First-principles data

compound  space group  experimental value  theory  remark  formation energy per atom [eV/atom]
ordered In2S2.5Te0.5  C2/m  -  r²SCAN+rVV10  -  -0.6
CaMg5P4  P-3m1  -  rSCAN  -  -1.0
Ca2AlC4  I4/mmm  -  r2SCAN  -  1.3
ordered Sc0.75Ga0.25N  Cmmm  -  PET-OMAD-S (machine-learned potential)  -  -1.6
Co2Ni2GaHg3  Fmmm  -  MACE-MPA-0 (machine-learned potential)  -  0.3
TaN  P63/mmc  TaN (phase not stated): formation enthalpy -242.62 kJ/mol (298 K)  r²SCAN+SOC  -  -1.1
RbHg2InSe4  I222  -  PET-MAD-S 1.6+D3(BJ) (machine-learned potential)  -  -0.7
PdSe5  P2/m  -  PBEsol  -  -0.2
ScTi3Ag4  I4mm  -  MACE-MPA-0 (machine-learned potential)  -  -0.1
GaGe2SbSe5  P3m1  -  SevenNet-l3i5 (machine-learned potential)  doubtful: it includes the strain energy of another functional's geometry  -0.3
Pt3Au  P4/mmm  -  BEEF-vdW  -  0.0
Co2Pt2NiAl  P4mm  -  OFR2  -  -0.2
ordered Zr0.5Ti0.5N  Pmmn  -  rSCAN  doubtful: it includes the strain energy of another functional's geometry  -1.9
LaRu2B2  I4/mmm  -  r2SCAN  -  -0.5
NaAlSnTe4  I-4  -  SCAN  -  -0.5
GaAlNP  R3m  -  r2SCAN  -  -0.5
InGa4BP6  P3m1  -  PET-MAD-S 1.6+D3(BJ) (machine-learned potential)  -  -0.3
ordered Sc0.5In0.125Al0.375N  R3m  -  WC  doubtful: it includes the strain energy of another functional's geometry  -1.7
ordered K1.5Rb0.5PdH2  Amm2  -  LDA  doubtful: it includes the strain energy of another functional's geometry  -0.3
In4PTe3  Pm-3m  -  PBEsol  -  -0.2
Pd2CuAl  Cmmm  -  r²SCAN-L  doubtful: it includes the strain energy of another functional's geometry  -0.6
CaAgZnSi2  I-4m2  -  OFR2  -  -0.3
Sr3BPO3  P63/mmc  -  LDA  -  -2.7
BeCuGaS3  Cm  -  r2SCAN  -  -0.9
Y4Si3Ge  Cm  -  WC  doubtful: it includes the strain energy of another functional's geometry  -0.9
Nb3Mo2Co  P4/mmm  -  PET-OMat-S (machine-learned potential)  -  -0.1
CsNaPdO2  C2/m  -  r2SCAN  -  -1.1
HgAl2Se2Te2  C2  -  LDA  doubtful: it includes the strain energy of another functional's geometry  -0.5
Hf2Ru6B  Fm-3m  -  SevenNet-0 (machine-learned potential)  -  -0.5
ScRuRh2B  P4/mmm  -  MACE-MPA-0 (machine-learned potential)  -  -0.6
Sc2TiZn  P4/mmm  -  BLYP  doubtful: it includes the strain energy of another functional's geometry  -0.1
SrBeAsH  P3m1  -  PBEsol  -  -0.8